First-principles data

Crystal	Symmetry	Case	Functional	Result
LiSrBi	No. 62	carriers: both	HSE06	smallest vertical energy difference, up to 5 eV, between the electron band and the next band near the conduction band edge in HSE06 0.00 eV; smallest eigenvalue of the HSE06 hole effective mass tensor 0.11 m_0; largest eigenvalue of the HSE06 hole effective mass tensor 0.43 m_0; assured m*$_{DOS}$,h (HSE06) 0.20 m_0; hole Fermi surface complexity factor (HSE06) 1.0; assured p-type complexity factor at the HSE06 level 1.0
SrZnAsF	P4/nmm	-	HSE06	smallest vertical energy difference, up to 5 eV, between the electron band and the next band near the conduction band edge in HSE06 0.55 eV
AsTeSe$_2$	No. 1	-	HSE06	smallest vertical energy difference, up to 5 eV, between the electron band and the next band near the conduction band edge in HSE06 0.40 eV; average in-plane electron effective mass (HSE06) 0.23 m_0
CuGa$_2$AsSe$_2$	No. 119	-	HSE06	smallest vertical energy difference, up to 5 eV, between the electron band and the next band near the conduction band edge in HSE06 1.52 eV
AgZn$_2$InTe$_4$	No. 82	carriers: electrons	HSE06	smallest vertical energy difference, up to 5 eV, between the electron band and the next band near the conduction band edge in HSE06 1.47 eV
2H-WSe$_2$	-	-	HSE06	smallest vertical energy difference, up to 5 eV, between the electron band and the next band near the conduction band edge in HSE06 0.69 eV
Ga$_5$P$_3$Se$_3$	No. 25	-	HSE06	smallest vertical energy difference, up to 5 eV, between the electron band and the next band near the conduction band edge in HSE06 0.19 eV
ZnSb2F8	C2/m	-	HSE06	smallest vertical energy difference, up to 5 eV, between the electron band and the next band near the conduction band edge in HSE06 0.17 eV